According to r2SCAN molecular dynamics, the recoil ejection of Mo from the surface of initially bare Mo(110), then modified (added S: 4.8 per nm²) (kick along the outward normal to the Mo atom, which has 10 Mo-Mo and 1 Mo-S bonds to the surface and lies 1.83 Å below the highest atom, 0.84 nm² cell at 0 K) (remark: this method missed its lab check on differences between elements' cohesive energies; it probably has to squeeze past another atom; from the kinematics of one elastic head-on hit from behind, so not a sputtering threshold) has an incident He ion energy Ei at which T_max reaches the recoil threshold of 49.2 eV, an incident Ne ion energy Ei at which T_max reaches the recoil threshold of 13.2 eV, an incident Ar ion energy Ei at which T_max reaches the recoil threshold of 9.11 eV, an incident Kr ion energy Ei at which T_max reaches the recoil threshold of 7.60 eV, an incident Xe ion energy Ei at which T_max reaches the recoil threshold of 7.75 eV and a threshold electron energy for knock-on ejection of 263 keV.

At the r2SCAN molecular dynamics level, the recoil ejection of F from the surface of (100)-oriented aluminum with 18.9 × 10¹⁴ fluorine atoms/cm² added to its bare surface (F recoil perpendicular to and away from the surface, site 0.01 Å below the outermost atom, 1 F–Al surface bond, cell area 1.27 nm², 0 K) (remark: this method missed its lab check on differences between elements' cohesive energies; from the kinematics of one elastic head-on hit from behind, so not a sputtering threshold) shows an incident He ion energy Ei at which T_max reaches the recoil threshold of 15.5 eV, an incident Ne ion energy Ei at which T_max reaches the recoil threshold of 8.93 eV, an incident Ar ion energy Ei at which T_max reaches the recoil threshold of 10.2 eV, an incident Kr ion energy Ei at which T_max reaches the recoil threshold of 14.8 eV, an incident Xe ion energy Ei at which T_max reaches the recoil threshold of 20.2 eV and a threshold electron energy for knock-on ejection of 72.2 keV.